GGA-PBEsol predicts that CaBi (P4/mmm) has a formation enthalpy of -0.8 eV per atom.
r²SCAN+rVV10 predicts that a germanium substitutional on tin in potassium lead tin selenide (K$_2$PbSn$_2$Se$_4$) (C2/m) (1 out of 12) has a substitutional energy of 0.4 eV.